AgPtK<sub>5</sub>O<sub>2</sub> (P4/mmm, No. 123); PBEsol; E<sub>f</sub> -0.65 eV per atom